TiWN [P31m, trigonal]; r2SCAN+rVV10; ΔHf -0.99 eV atom⁻¹
SrLaBiS [R3m, rhombohedral]; r2SCAN meta-GGA; ΔHf -1.77 eV atom⁻¹